Simulation summary

At the r2SCAN level, interstitial H in a stack of monoclinic HfO2(001) sandwiched between TiN(111) electrodes (embedded 2.8 Å in the electrode at interface 1, 6.3×10¹³ cm⁻²) (remark: one site in one model) shows a length of the H atom's shortest bond, to Ti of 1.730 Å and a Bader charge of the H atom of -0.40 e. According to LC-ωPBE-D3(BJ)/SMD//B3LYP-D4, the aqueous cleavage of the Si-O bond of SiF3-OSi(OH)3 (a cluster model of SiO2) by OH⁻ (4 further explicit waters, etchant at 1 mol/L, an alternative to the lowest path found, associative path) (remark: this method missed its lab check; the vibrations don't confirm a saddle) has a Gibbs energy barrier at 25 °C (largest rise from the reactants or any minimum reached first) of 63.6 kJ/mol. According to PBE0-D3(BJ)/SMD//B3LYP-D4, Ge–Si bond oxidation by aqueous H2O2/NH3 in the Ge(SiH3)(OH)2-SiH3 cluster model of SiGe (stepwise oxidation mechanism, with 3 additional explicit waters, etchant as a preformed complex at 1 M) (remark: this method missed its lab check; the change with temperature is unreliable; ωB97M-V's barriers for Ge and SiGe are far above those from measured etch rates) has a log10 of the Eyring rate per bond in s⁻¹ (80 °C, 1 mol/L of preassociated etchant) of 3.4. At the HSE06 + one-dimensional multiphonon theory level, Sc on Al's site next to a vacancy of Al in wurtzite AlN (P63mc) (net spin 2 μB at charge -1 and 1 μB at charge -2) (remark: the carrier changes its orbital on the way; from an extrapolated curve; other routes probably dominate; such values missed their lab check badly, and real capture can be far faster) shows a direct multiphonon capture cross-section at 300 K (hole capture at charge -2) of 5e-22 cm², a direct multiphonon capture cross-section at 150 K (hole capture at charge -2) of 3.8e-22 cm², a direct multiphonon capture cross-section at 450 K (hole capture at charge -2) of 1.4e-21 cm², a direct multiphonon capture coefficient at 300 K (hole capture at charge -2) of 4.6e-15 cm³/s and an activation energy of the capture cross-section near 300 K (hole capture at charge -2) of 0.04 eV.